Calculated properties

When InScCdSe4 (No. 16) is calculated with WC (remark: doubtful: it includes the strain energy of another functional's geometry), the ΔH_mix relative to CdIn2Se4 (P-42m) and CdSc2Se4 (P-42m) is 14.28 meV per atom.